First-principles data

sodium lithium oxide (NaLiO) (Cmmm) / AFQMC / E<sub>coh</sub> per atom 3.441 eV per atom
CaSiSeO<sub>6</sub> (P312) / AFQMC / E<sub>coh</sub> per atom 4.996 eV per atom
fluorite-type BaBr2 (Fm-3m) / AFQMC / E<sub>coh</sub> per atom 4.135 eV per atom; vs expt.: BaBr2 (Pnma): cohesive energy 275.8 kcal/mol
cesium potassium sodium carbide (CsKNa<sub>2</sub>C<sub>4</sub>) (Pmm2) / AFQMC / E<sub>coh</sub> per atom 4.141 eV per atom
BaMgC<sub>2</sub>O<sub>6</sub> (R-3) / AFQMC / E<sub>coh</sub> per atom 5.833 eV per atom
indium aluminum phosphide (In<sub>2</sub>Al<sub>3</sub>P<sub>5</sub>) (Imm2) / AFQMC / E<sub>coh</sub> per atom 3.948 eV per atom
In<sub>2</sub>Al<sub>2</sub>As<sub>3</sub>Sb (Amm2) / AFQMC / E<sub>coh</sub> per atom 3.385 eV per atom
InGaSSe (P3m1) / AFQMC / E<sub>coh</sub> per atom 3.435 eV per atom
lithium gallium aluminum oxide (Li<sub>2</sub>GaAlO<sub>4</sub>) (I-4) / AFQMC / E<sub>coh</sub> per atom 5.214 eV per atom
rubidium potassium fluoride (RbKF<sub>2</sub>) (Fm-3m) / AFQMC / E<sub>coh</sub> per atom 3.703 eV per atom
CsSrH<sub>2</sub>F (P4/mmm) / AFQMC / E<sub>coh</sub> per atom 3.150 eV per atom
beryllium magnesium selenide (BeMgSe<sub>2</sub>) (C2) / AFQMC / E<sub>coh</sub> per atom 3.750 eV per atom
β-triberyllium dinitride / AFQMC / E<sub>coh</sub> per atom 5.245 eV per atom
Ba3SeTe2 (Immm) / AFQMC / E<sub>coh</sub> per atom 4.327 eV per atom
barium silver sulfide (BaAg<sub>2</sub>S<sub>2</sub>) (P-3m1) / AFQMC / E<sub>coh</sub> per atom 3.742 eV per atom
BaSrCl4 (R-3m) / AFQMC / E<sub>coh</sub> per atom 4.412 eV per atom
KNa2P (Immm) / AFQMC / E<sub>coh</sub> per atom 2.034 eV per atom
Sr<sub>2</sub>STe (R-3m) / AFQMC / E<sub>coh</sub> per atom 4.388 eV per atom
B3 aluminium antimonide / AFQMC / E<sub>coh</sub> per atom 3.481 eV per atom; vs expt.: cohesive energy 694 kJ/mol, or 3.6 eV per atom (zincblende, 298 K, atomization enthalpy from thermochemical data)
Ba<sub>2</sub>SeTe (P4/mmm) / AFQMC / E<sub>coh</sub> per atom 4.386 eV per atom
RbMgH2F (P4/mmm) / AFQMC / E<sub>coh</sub> per atom 3.004 eV per atom
TeAsBr (P6<sub>3</sub>mc) / AFQMC / E<sub>coh</sub> per atom 2.504 eV per atom
γ-indium(II) selenide (R3m) / AFQMC / E<sub>coh</sub> per atom 3.257 eV per atom
RbHBrI (Pm) / AFQMC / E<sub>coh</sub> per atom 2.463 eV per atom